Calculated properties

When the 121Sb Mössbauer spectrum of Ni21B6Sb2 (Fm-3m) is calculated with r²SCAN, the Sb isomer shift δ (vs. InSb) is 2.74 mm/s and the antimony nuclear quadrupole coupling e²Qq is 0.00 mm/s.